PET-OMat-S (machine-learned potential) predicts that Pd7PbP2 in I4/mmm (under biaxial strain of -2.4% in the (001) plane) has a volume of 16 Å³/atom.

r2SCAN gives Ca2ZnO2I2 in C2/m a volume of 23 Å³/atom.

optPBE-vdW predicts that TiAu6Ag in C2/m has a volume of 18 Å³/atom.

r2SCAN predicts that KSnTe2 in I4/mcm has a volume of 35 Å³/atom.

LDA gives InGa3As3Sb in P3m1 a volume of 25 Å³/atom.

r2SCAN gives NiAgCu12Ge2 in Imm2 (under biaxial strain of -3.6% in the (001) plane) a volume of 12 Å³/atom.

HSEsol gives La4Ru4AlGa in C2 a volume of 21 Å³/atom.

r2SCAN gives Cs2RbRhO6 in Fm-3m (under biaxial strain of +2% in the (001) plane) a volume of 20 Å³/atom.